Simulation summary

With r2SCAN+rVV10 with HSE06 band edges, we obtain for a tellurium-for-selenium substitution (Te_Se) in cristobalite-like GeSe2 (space group I-42d) (μi = μi(pure element) for every species) (remark: not checked against measurements) a formation energy (EF = Eg/2) of 0.53 eV and an energetically most favorable charge state, Fermi level halfway between VBM and CBM of 0.00 e.